Calculated properties

We ran a constant relaxation time in r²SCAN with spin-orbit coupling on ordered ZrBr0.5Cl0.5 (R3m) (temperature: 900) and found that its undoped Seebeck coefficient at 900 K is -40 μV/K.